{"compound": "MgB2C2", "space_group": "Cmce, #64", "method": "r2SCAN meta-GGA", "volume [Å³ per atom]": 9.5}
{"compound": "Bi2AsTe", "space_group": "R-3m, #166", "method": "r2SCAN+rVV10", "shear modulus μ [GPa]": 16, "tensile modulus [GPa]": 44}
{"compound": "NaBi3Se5", "space_group": "C2/m, #12", "system": "neutral bismuth monovacancy (V(Bi)), Bi-rich", "method": "r2SCAN+rVV10", "ΔEf [eV]": 2.77}
{"compound": "K2Pb2Ge2O7", "space_group": "P-3, #147", "method": "HSE06 hybrid DFT", "calculated band gap Eg [eV]": 4.13}